DFT results

Within scalar-relativistic ωB97M-V, an isolated pair of neutral Mn and Sb atoms (lowest electronic state found, relative to the separate atoms) (remark: not checked against measurements) is found to have an interaction energy at a separation of 1.3 Å of 47.27 eV, an interaction energy at a separation of 1.4 Å of 31.09 eV, an interaction energy at a separation of 1.5 Å of 20.52 eV, an interaction energy at a separation of 1.6 Å of 13.44 eV, an interaction energy at a separation of 1.8 Å of 5.238 eV and an interaction energy at a separation of 2 Å of 1.606 eV.
Within scalar-relativistic LDA, an isolated neutral P–Kr atom pair (lowest-energy state found, with respect to the isolated atoms) (remark: not checked against measurements) is found to have an interaction energy at a separation of 1.1 Å of 74.63 eV, an interaction energy at a separation of 1.2 Å of 49.81 eV, an interaction energy at a separation of 1.3 Å of 32.99 eV, an interaction energy at a separation of 1.4 Å of 21.79 eV, an interaction energy at a separation of 1.5 Å of 14.39 eV and an interaction energy at a separation of 1.6 Å of 9.531 eV.